Calculated properties

reaction of ScCl3 with HBr to form ScBrCl2 and HCl in the gas phase / ωB97X-D3(BJ) / Sc-Br distance (new bond in the first product): 2.42 Å / Sc-Br Mayer bond order (new bond in the first product): 1.09 / Hirshfeld charge on the Sc in the first product: 0.66 e / H-Cl distance (new bond in the second product): 1.28 Å / H-Cl Mayer bond order (new bond in the second product): 0.99